Relaxed structures from a DFT study of the As vacancy at the Ga core of the Frank partial of vacancy type in GaAs (F-43m)

They can include metastable forms and reference structures, such as a clean host or a free molecule. Learned potentials proposed many of the starting structures, and made any amorphous part.

The defect in the dipole's cell (As307Ga308, charge +2), relaxed in r2SCAN:
615
Lattice="21.3215 -21.2769 -1.8854 20.0624 21.2769 1.9412 0 0 16.0337" pbc="T T T"
As 32.924 -7.304 -0.133
Ga 26.277 -11.068 0.025
As 26.269 -8.611 0.029
Ga 28.533 -7.708 -0.004
Ga 7.862 -6.647 0.049
Ga 35.202 -6.263 0.005
As 28.465 -5.293 -0.002
Ga 24 -4.555 0.044
As 7.914 -4.178 0.036
Ga 10.277 -3.621 -0.029
Ga 3.359 -2.962 0.036
As 24.1 -2.123 0.03
Ga 29.512 -1.658 0.014
As 3.506 -0.478 0.047
As 19.121 -18.336 0.108
Ga 21.507 -17.581 0.104
As 21.585 -15.12 0.078
Ga 23.941 -14.35 0.062
Ga 16.951 -14.098 0.088
As 23.959 -11.888 0.05
As 16.998 -11.634 0.077
Ga 19.346 -10.951 0.069
Ga 12.429 -10.405 0.085
As 19.372 -8.501 0.065
As 12.443 -7.95 0.095
Ga 21.694 -7.762 0.054
Ga 14.813 -7.39 0.063
As 21.701 -5.316 0.054
As 14.847 -4.957 0.063
Ga 17.195 -4.327 0.067
As 35.287 -3.707 0.08
Ga 37.687 -2.828 0.075
As 17.252 -1.907 0.086
Ga 19.571 -1.175 0.061
Ga 26.36 -1.247 0.078
Ga 12.704 -0.596 0.093
As 37.752 -0.335 0.068
Ga 35.44 0.595 0.11
Ga 14.957 2.123 0.213
Ga 30.378 -3.888 0.291
As 12.604 1.736 0.866
Ga 9.469 7.569 1.774
Ga 11.625 11.432 1.84
As 7.36 6.176 1.933
As 14.09 7.665 1.92
As 9.519 10.036 1.851
As 16.3 11.03 1.95
Ga 27.46 -14.306 2.032
As 27.468 -11.805 2.036
Ga 29.682 -10.654 2.005
As 29.756 -8.189 2.031
Ga 25.144 -7.789 2.039
Ga 31.886 -6.819 2.005
As 25.145 -5.336 2.04
Ga 27.406 -4.422 2.03
As 4.506 -3.844 2.038
Ga 6.895 -3.173 2.038
As 27.771 -1.989 2.018
Ga 23.001 -1.254 2.043
As 7.178 -0.66 2.026
Ga 4.821 0.311 2.026
As 22.998 1.172 2.044
Ga 25.308 1.94 2.038
As 4.974 2.812 2.013
As 32.165 3.475 2.046
Ga 7.38 3.599 2.017
As 25.309 4.348 2.027
As 18.54 4.524 2.041
Ga 27.655 4.91 2.03
Ga 20.83 5.3 2.024
As 34.653 6.529 2.029
As 27.728 7.346 2.011
As 20.845 7.739 1.992
Ga 30.105 7.859 2.022
Ga 23.162 8.472 1.998
Ga 16.336 8.587 1.96
As 30.122 10.316 2.008
As 23.185 10.915 1.984
Ga 25.527 11.592 1.991
Ga 18.608 11.863 1.964
As 25.56 14.041 1.981
As 18.633 14.321 1.958
Ga 20.976 15.1 1.97
As 21.048 17.56 1.967
As 22.689 -18.412 2.111
Ga 17.95 -17.484 2.11
As 25.119 -15.157 2.069
As 18.066 -15.009 2.091
Ga 20.428 -14.28 2.084
As 20.476 -11.817 2.072
As 13.543 -11.334 2.08
Ga 22.812 -11.055 2.057
Ga 15.898 -10.716 2.081
As 22.833 -8.597 2.054
As 15.918 -8.266 2.079
As 8.955 -7.573 2.061
Ga 18.267 -7.624 2.071
Ga 11.305 -6.964 2.069
As 18.293 -5.186 2.074
As 11.324 -4.481 2.073
Ga 20.609 -4.457 2.062
As 31.939 -4.284 2.073
Ga 13.734 -4.114 2.069
Ga 34.077 -2.849 2.073
As 20.693 -2.021 2.059
As 13.707 -1.718 2.074
Ga 16.084 -1.073 2.076
As 34.1 -0.259 2.061
Ga 38.983 0.464 2.076
Ga 31.894 0.994 2.082
As 16.259 1.32 2.09
Ga 18.528 2.093 2.058
Ga 34.548 4.049 2.056
Ga 13.993 5.27 2.127
As 11.57 4.752 2.537
As 12.749 1.502 3.384
As 10.846 6.893 3.652
Ga 12.872 8.327 3.874
As 12.84 10.778 3.866
Ga 15.1 11.791 3.934
As 15.101 14.275 3.91
Ga 17.441 15.128 3.944
Ga 26.273 -11.057 4.042
As 26.277 -8.597 4.045
Ga 28.51 -7.612 4.029
As 33.062 -7.461 4.024
Ga 35.261 -6.258 4.049
As 28.51 -5.211 4.032
Ga 3.355 -2.967 4.034
As 24.125 -2.122 4.037
Ga 19.557 -1.168 4.05
As 3.511 -0.484 4.006
Ga 1.177 0.393 4.007
As 26.421 1.137 4.048
Ga 21.866 2.014 4.048
Ga 15.044 2.117 4.026
As 8.558 2.607 4.045
Ga 3.757 3.643 4
As 21.918 4.448 4.036
Ga 24.227 5.182 4.047
Ga 17.435 5.349 4.044
As 31.213 6.932 4.032
Ga 33.576 7.485 4.036
As 24.273 7.613 4.004
As 17.436 7.783 3.985
Ga 26.614 8.265 3.994
Ga 19.735 8.584 3.997
As 26.64 10.7 3.992
As 19.743 11.033 3.976
Ga 29.015 11.244 4.009
Ga 22.072 11.79 3.986
As 22.116 14.247 3.977
Ga 24.471 14.959 3.988
As 17.507 17.599 3.969
Ga 19.882 18.399 3.967
As 19.987 20.874 3.96
As 19.116 -18.343 4.115
Ga 21.503 -17.586 4.114
As 21.583 -15.123 4.09
Ga 23.94 -14.351 4.076
Ga 16.947 -14.105 4.092
As 23.958 -11.886 4.063
As 16.999 -11.641 4.081
Ga 19.347 -10.953 4.076
Ga 12.433 -10.392 4.068
As 19.376 -8.502 4.072
As 12.442 -7.938 4.05
Ga 21.701 -7.762 4.061
Ga 14.809 -7.371 4.088
Ga 7.854 -6.642 4.065
As 21.717 -5.317 4.061
As 14.836 -4.934 4.096
Ga 24.021 -4.556 4.056
Ga 17.189 -4.325 4.078
As 7.9 -4.17 4.068
Ga 30.553 -3.891 4.091
As 35.273 -3.725 4.06
Ga 37.637 -2.841 4.078
As 17.243 -1.905 4.063
Ga 29.553 -1.706 4.124
Ga 26.394 -1.243 4.095
Ga 12.71 -0.784 4.134
As 37.724 -0.347 4.067
Ga 8.252 0.105 4.149
As 30.554 0.484 4.082
Ga 35.383 0.533 4.074
As 19.565 1.263 4.089
As 35.629 3.058 4.055
As 28.744 4.104 4.058
As 15.172 4.512 4.085
Ga 31.13 4.474 4.065
Ga 10.268 -3.646 4.18
Ga 11.028 3.094 4.25
As 10.356 -1.228 4.816
Ga 28.628 1.817 4.828
Ga 9.559 7.314 5.782
As 9.598 9.862 5.824
Ga 29.714 -10.685 5.948
As 7.351 6.136 5.898
As 13.974 7.558 5.913
As 16.26 10.995 5.946
Ga 11.674 11.312 5.911
Ga 27.496 -14.323 6.044
As 27.487 -11.817 6.033
As 29.772 -8.206 6.003
Ga 31.878 -6.785 6.029
Ga 27.425 -4.39 6.044
As 4.468 -3.859 6.047
Ga 22.971 -1.267 6.035
Ga 4.674 0.331 6.034
As 22.952 1.16 6.046
Ga 25.235 1.896 6.043
As 4.959 2.813 6.003
Ga 7.381 3.59 6.018
As 25.347 4.328 6.033
Ga 27.676 5.049 6.037
Ga 20.813 5.288 6.044
As 34.65 6.512 6.039
As 27.712 7.447 6.021
As 20.856 7.731 5.999
Ga 30.109 7.871 6.032
Ga 16.237 8.529 5.97
Ga 23.17 8.474 6.007
As 30.129 10.327 6.018
As 23.185 10.915 5.993
Ga 25.531 11.574 6.003
Ga 18.576 11.845 5.969
As 25.558 14.028 5.996
As 18.606 14.308 5.956
Ga 20.956 15.09 5.971
As 21.04 17.553 5.972
As 22.701 -18.41 6.12
Ga 17.944 -17.487 6.112
As 25.14 -15.156 6.076
As 18.062 -15.01 6.098
Ga 20.424 -14.279 6.091
As 20.475 -11.816 6.08
As 13.531 -11.317 6.085
Ga 22.811 -11.05 6.067
Ga 15.895 -10.732 6.084
As 22.837 -8.592 6.064
As 15.916 -8.287 6.079
Ga 25.148 -7.774 6.051
As 8.969 -7.58 6.067
Ga 18.262 -7.63 6.075
Ga 11.355 -7.094 6.083
As 25.164 -5.323 6.057
As 18.291 -5.195 6.077
As 11.409 -4.667 6.087
Ga 20.608 -4.465 6.064
As 31.89 -4.272 6.115
Ga 13.745 -4.01 6.102
Ga 6.836 -3.173 6.068
Ga 34.067 -2.948 6.077
As 20.66 -2.03 6.056
As 27.77 -1.966 6.061
As 13.86 -1.566 6.141
Ga 16.209 -1.031 6.087
As 6.93 -0.644 6.086
As 34.139 -0.336 6.07
Ga 38.975 0.454 6.072
Ga 31.949 0.868 6.087
As 16.059 1.373 6.132
Ga 18.394 2.109 6.079
As 32.162 3.406 6.057
Ga 34.532 4.025 6.056
As 18.51 4.537 6.07
Ga 13.89 5.101 6.06
As 12.114 3.444 6.379
As 10.386 -1.193 7.345
Ga 28.618 1.803 7.304
As 10.706 6.86 7.841
Ga 12.823 8.208 7.928
As 12.863 10.672 7.925
As 15.127 14.252 7.947
Ga 26.286 -11.053 8.041
As 26.289 -8.597 8.046
Ga 28.542 -7.642 8.03
As 33.058 -7.454 8.036
As 28.53 -5.234 8.033
Ga 10.277 -3.621 7.988
As 24.084 -2.12 8.032
Ga 8.338 0.201 7.966
Ga 1.175 0.395 8.039
As 26.401 1.116 8.033
As 8.591 2.814 8.045
Ga 3.778 3.645 8.007
As 28.737 4.105 8.024
As 21.929 4.443 8.042
Ga 24.235 5.18 8.021
As 31.211 6.919 8.036
Ga 33.568 7.494 8.033
As 24.271 7.611 8.017
As 17.436 7.789 7.974
Ga 26.613 8.256 8.045
Ga 19.735 8.584 7.989
As 26.637 10.692 8.02
As 19.736 11.032 7.977
Ga 29.008 11.242 8.018
Ga 15.098 11.763 7.951
Ga 22.065 11.786 7.991
As 22.099 14.241 7.982
Ga 24.452 14.949 7.991
Ga 17.452 15.127 7.963
As 17.495 17.6 7.969
Ga 19.875 18.401 7.973
As 20.004 20.877 7.964
As 19.121 -18.339 8.114
Ga 21.507 -17.58 8.114
As 21.587 -15.119 8.093
Ga 23.945 -14.345 8.077
Ga 16.946 -14.104 8.099
As 23.967 -11.882 8.066
As 16.995 -11.639 8.092
Ga 19.343 -10.953 8.083
Ga 12.428 -10.406 8.102
As 19.369 -8.503 8.078
As 12.441 -7.951 8.112
Ga 21.691 -7.762 8.064
Ga 14.812 -7.391 8.08
Ga 7.86 -6.646 8.065
Ga 35.257 -6.259 8.067
As 21.711 -5.318 8.068
As 14.846 -4.958 8.079
Ga 24.014 -4.552 8.059
Ga 17.194 -4.328 8.083
As 7.914 -4.178 8.052
As 35.261 -3.734 8.096
Ga 3.355 -2.963 8.051
Ga 37.627 -2.847 8.085
As 17.252 -1.908 8.104
Ga 26.352 -1.274 8.071
Ga 19.572 -1.175 8.082
Ga 12.706 -0.597 8.11
As 3.506 -0.479 8.062
As 37.723 -0.353 8.077
As 30.549 0.491 8.089
Ga 35.378 0.517 8.073
As 19.576 1.256 8.052
Ga 21.877 2.007 8.057
As 35.625 3.045 8.055
As 15.105 4.537 8.106
Ga 31.127 4.454 8.05
Ga 17.385 5.357 8.075
Ga 30.56 -3.891 8.156
Ga 29.57 -1.704 8.232
Ga 14.955 2.129 8.226
Ga 10.731 4.351 8.159
As 12.604 1.735 8.883
Ga 9.47 7.563 9.8
As 14.086 7.665 9.935
As 9.525 10.023 9.889
Ga 11.671 11.333 9.923
Ga 27.461 -14.301 10.048
Ga 29.677 -10.625 10.027
Ga 25.13 -7.782 10.041
Ga 27.417 -4.391 10.01
As 27.711 -1.982 10.003
As 7.178 -0.66 10.042
Ga 4.821 0.311 10.04
Ga 25.315 1.936 10.046
As 4.975 2.812 10.029
Ga 7.381 3.599 10.034
Ga 34.538 4.034 10.046
As 25.313 4.345 10.046
Ga 20.827 5.3 10.041
As 7.362 6.175 9.952
As 34.647 6.518 10.036
As 27.729 7.335 10.036
As 20.841 7.74 10.007
Ga 30.104 7.856 10.034
Ga 23.158 8.472 10.016
Ga 16.331 8.591 9.976
As 30.121 10.314 10.024
As 23.182 10.916 10
As 16.294 11.036 9.965
Ga 25.523 11.594 10.011
Ga 18.604 11.866 9.98
As 25.557 14.042 9.998
As 18.624 14.322 9.974
Ga 20.969 15.098 9.987
As 21.044 17.558 9.979
As 22.689 -18.409 10.124
Ga 17.967 -17.473 10.115
As 25.12 -15.155 10.084
As 18.07 -15.001 10.103
Ga 20.432 -14.276 10.097
As 20.475 -11.815 10.086
As 27.47 -11.799 10.052
As 13.543 -11.339 10.095
Ga 22.811 -11.053 10.069
Ga 15.897 -10.718 10.095
As 22.825 -8.596 10.063
As 15.917 -8.268 10.095
As 29.754 -8.162 10.063
As 8.955 -7.572 10.077
Ga 18.267 -7.625 10.085
Ga 11.306 -6.965 10.086
Ga 31.904 -6.781 10.051
As 25.16 -5.333 10.06
As 18.294 -5.187 10.088
As 11.325 -4.482 10.09
Ga 20.611 -4.458 10.073
Ga 13.734 -4.115 10.086
As 4.505 -3.843 10.053
Ga 6.895 -3.173 10.054
Ga 34.006 -2.942 10.09
As 20.699 -2.021 10.078
As 13.71 -1.72 10.091
Ga 23.012 -1.262 10.061
Ga 16.087 -1.071 10.094
As 34.099 -0.312 10.078
Ga 38.98 0.46 10.067
Ga 31.902 0.937 10.103
As 23.003 1.168 10.063
As 16.259 1.323 10.103
Ga 18.529 2.094 10.076
As 32.159 3.437 10.078
As 18.537 4.526 10.056
Ga 27.665 4.895 10.059
Ga 13.994 5.27 10.139
As 31.835 -4.266 10.262
As 11.572 4.744 10.551
As 12.75 1.499 11.4
As 10.849 6.879 11.674
Ga 12.89 8.286 11.919
As 12.876 10.722 11.937
As 26.24 -8.605 12.048
Ga 28.447 -7.59 12.035
As 28.493 -5.181 12.046
Ga 3.359 -2.965 12.05
Ga 26.445 -1.241 12.011
As 3.511 -0.482 12.021
Ga 1.178 0.396 12.017
Ga 35.43 0.582 12.014
Ga 15.045 2.117 12.041
As 35.646 3.087 12.049
Ga 3.758 3.645 12.015
As 31.21 6.931 12.046
Ga 33.576 7.477 12.045
As 24.272 7.61 12.021
As 17.435 7.783 12
Ga 26.614 8.261 12.012
Ga 19.733 8.585 12.014
As 26.64 10.697 12.009
As 19.742 11.033 11.991
Ga 29.013 11.244 12.024
Ga 15.116 11.779 11.97
Ga 22.071 11.791 12.002
As 22.115 14.247 11.992
As 15.124 14.263 11.969
Ga 24.47 14.961 12.004
Ga 17.453 15.124 11.98
As 17.508 17.595 11.964
Ga 19.882 18.399 11.98
As 19.987 20.874 11.97
As 19.12 -18.331 12.129
Ga 21.509 -17.583 12.13
As 21.583 -15.122 12.106
Ga 23.937 -14.353 12.091
Ga 16.952 -14.103 12.107
As 23.949 -11.89 12.077
As 16.999 -11.639 12.097
Ga 26.26 -11.062 12.051
Ga 19.347 -10.951 12.091
Ga 12.434 -10.396 12.084
As 19.376 -8.501 12.088
As 12.444 -7.941 12.067
Ga 21.7 -7.76 12.073
As 33.036 -7.471 12.077
Ga 14.81 -7.372 12.105
Ga 7.855 -6.642 12.081
Ga 35.243 -6.299 12.103
As 21.714 -5.314 12.074
As 14.837 -4.935 12.112
Ga 24.015 -4.545 12.055
Ga 17.189 -4.324 12.093
As 7.9 -4.17 12.084
As 35.29 -3.734 12.066
Ga 37.682 -2.835 12.081
As 24.156 -2.114 12.059
As 17.249 -1.903 12.081
Ga 19.566 -1.17 12.069
As 37.747 -0.34 12.075
As 30.572 0.285 12.116
As 26.421 1.134 12.066
As 19.568 1.262 12.106
Ga 21.87 2.011 12.063
As 8.559 2.605 12.062
As 28.764 4.03 12.068
As 21.917 4.446 12.053
As 15.17 4.512 12.101
Ga 31.133 4.476 12.069
Ga 24.227 5.178 12.062
Ga 17.433 5.349 12.06
Ga 10.268 -3.646 12.196
Ga 12.71 -0.786 12.15
Ga 8.251 0.105 12.166
Ga 11.03 3.089 12.266
Ga 30.791 -4.427 12.599
Ga 30.019 -2.04 12.789
As 10.356 -1.228 12.832
Ga 28.659 1.717 12.833
Ga 9.556 7.309 13.796
As 9.591 9.856 13.836
Ga 29.683 -10.713 13.947
Ga 31.616 -6.579 13.87
As 7.347 6.133 13.914
Ga 11.667 11.305 13.944
As 27.464 -11.832 14.043
As 29.72 -8.243 13.983
Ga 27.372 -4.418 14.048
Ga 22.993 -1.269 14.048
As 4.957 2.813 14.019
Ga 7.38 3.588 14.034
As 25.35 4.322 14.048
Ga 27.688 5.016 14.033
As 27.716 7.422 14.028
As 13.988 7.535 13.954
As 20.856 7.731 14.014
Ga 30.106 7.874 14.043
Ga 16.246 8.519 13.994
Ga 23.17 8.473 14.022
As 30.128 10.328 14.032
As 23.186 10.914 14.009
As 16.276 10.983 13.975
Ga 25.531 11.575 14.018
Ga 18.587 11.841 13.992
As 25.559 14.029 14.011
As 18.621 14.305 13.983
Ga 20.967 15.091 13.992
As 21.046 17.554 13.984
As 22.698 -18.41 14.139
Ga 17.967 -17.468 14.136
As 25.132 -15.161 14.092
As 18.069 -14.996 14.117
Ga 20.429 -14.274 14.108
Ga 27.487 -14.334 14.059
As 20.473 -11.814 14.098
As 13.534 -11.316 14.102
Ga 22.807 -11.052 14.083
Ga 15.897 -10.73 14.102
As 22.825 -8.595 14.082
As 15.92 -8.285 14.097
Ga 25.132 -7.787 14.062
As 8.969 -7.58 14.083
Ga 18.266 -7.628 14.093
Ga 11.355 -7.095 14.099
As 25.123 -5.336 14.071
As 18.29 -5.193 14.093
As 11.41 -4.668 14.104
Ga 20.606 -4.463 14.078
Ga 13.745 -4.01 14.119
As 4.47 -3.857 14.063
Ga 6.837 -3.173 14.085
Ga 34.606 -2.579 14.08
As 20.675 -2.029 14.077
As 27.716 -1.987 14.073
Ga 16.209 -1.031 14.102
As 6.929 -0.644 14.103
As 34.236 -0.151 14.087
Ga 4.672 0.332 14.051
Ga 38.99 0.47 14.085
Ga 31.932 0.919 14.066
As 22.955 1.158 14.065
As 16.059 1.373 14.148
Ga 25.238 1.891 14.057
Ga 18.393 2.108 14.094
As 32.172 3.432 14.068
Ga 34.552 4.03 14.065
As 18.509 4.536 14.085
Ga 13.897 5.084 14.088
Ga 20.812 5.288 14.058
As 34.654 6.515 14.054
As 13.859 -1.566 14.158
As 12.111 3.437 14.398
Ga 28.634 1.802 15.308
As 10.385 -1.193 15.361
As 10.705 6.858 15.854
As 12.864 10.673 15.946
Ga 8.337 0.201 15.983
Ga 3.775 3.642 16.025
As 28.744 4.1 16.037
Ga 24.235 5.179 16.033
As 31.212 6.935 16.049
As 24.272 7.61 16.031
As 17.445 7.782 15.996
Ga 12.822 8.206 15.954
Ga 26.616 8.251 16.049
Ga 19.74 8.581 16.008
As 26.638 10.688 16.031
As 19.745 11.029 15.998
Ga 29.009 11.241 16.034
Ga 15.105 11.751 15.972
Ga 22.071 11.786 16.009
As 15.141 14.242 15.974
As 22.107 14.241 16.001
Ga 24.458 14.95 16.009
Ga 17.465 15.127 15.985
As 17.516 17.603 15.982
Ga 19.895 18.405 15.989
As 20.011 20.881 15.98
Ga 1.175 0.397 16.06
As 30.575 0.494 16.089
As 26.414 1.133 16.058
As 19.575 1.256 16.067
Ga 21.874 2.009 16.07
As 8.59 2.814 16.062
As 35.647 3.096 16.088
As 21.928 4.443 16.056
As 15.11 4.528 16.133
Ga 31.129 4.478 16.062
Ga 17.388 5.351 16.094
Ga 33.574 7.495 16.053
Ga 10.731 4.349 16.178
